Simulation summary

Cr2Ga2SeS5 (space group Cm); HSE06 (remark: doubtful: it includes the strain energy of another functional's geometry); energy of mixing from CrGaSe3 and CrGaS3 in the Cmc21 structure 4.808 meV/atom